Simulation summary

Compound & Space group & Case & Functional & Lattice thermal conductivity along the a axis within a single 100 nm grain [W/(m K)] & b-axis κ$_{ph}$ within one 100 nm crystallite [W/(m K)] & Lattice thermal conductivity along the c axis within a single 100 nm grain [W/(m K)] \\
\hline
titanium bromide TiBr$_2$ & P-3m1 & at 300 K & r²SCAN+U+rVV10 & 5.9 & 5.9 & 0.71 \\
K$_2$SnO$_6$H$_6$ & R-3 & at 300 K & r²SCAN & 1.9 & 1.9 & 2.5 \\
NaLiAl2Te4 & I-4 & at 300 K & r²SCAN+rVV10 & 1.2 & 1.2 & 1.1 \\
InGeWO$_6$ & P4$_2$nm & at 600 K & r²SCAN+U & 5.3 & 5.3 & 4.8 \\
strontium copper zinc arsenide Sr$_3$Cu$_2$Zn$_2$As$_4$ & P-3m1 & at 300 K & r²SCAN & 3.7 & 3.7 & 1.3 \\
strontium copper antimonide SrCuSb & P6$_3$/mmc & at 300 K & r²SCAN+rVV10 & 4.2 & 4.2 & 2.3 \\
Er$_2$SiO$_4$S & Cmce & at 600 K & r²SCAN & 1.7 & 1.4 & 1.8 \\
cesium nickel bromide CsNiBr$_3$ & P6$_3$/mmc & at 300 K & r²SCAN+U+rVV10 & 0.49 & 0.49 & 2.0 \\